Computed values

- gaseous ZrF4(OMe2)⁻, doublet, anion of: (dimethyl ether)tetrafluorozirconium: ωB97X-D3(BJ) (remark: the ion is at best metastable) largest F-Zr-O angle 155 degrees
- gaseous ZrF4(OMe2), name: (dimethyl ether)tetrafluorozirconium: ωB97X-D3(BJ) largest F-Zr-O angle 180 degrees